HfO2 (amorphous, 6.7 surface OH per nm²), surface Hf atom (bonded to 6 O, and to O of the adsorbate; 3.2 Å below the adsorbate-free surface's top heavy atom) beside intact adsorbed AlMe2(OiPr), surface coverage 0.84 nm⁻²; HSE06 ΔSCF on r²SCAN+rVV10 geometries (remark: its lab check passed, but had no case like this; one small patch, and a learned potential made the glass; less sure for a transition metal in a compound); core-level Hf 4f7/2 binding-energy shift (relative to the substrate's own line) 0.35 eV
SiO2 (amorphous, 4.1 surface OH per nm²), Hf atom (in Br2Hf; bonded to 2 Br, and to 2 O of the surface) of the adsorbed product of the step O-H* + O-HfBr3* → (O)2HfBr2* + HBr (earlier: HfBr4 binds at O-H and loses Br as HBr), surface coverage 0.69 nm⁻²; r²SCAN ΔSCF on r²SCAN+rVV10 geometries (remark: not checked against measurements; one small patch, and a learned potential made the glass; the surface is metastable, as it has a lower form; the product may have lower forms; less sure for a transition metal in a compound); core-level Hf 4f7/2 binding-energy shift (relative to Hf bonded to 4 Br in gaseous HfBr4) -0.71 eV; initial-state part of the Hf 4f7/2 shift (relative to Hf bonded to 4 Br in gaseous HfBr4) -0.49 eV; final-state (screening) part of the Hf 4f7/2 shift (relative to Hf bonded to 4 Br in gaseous HfBr4) -0.22 eV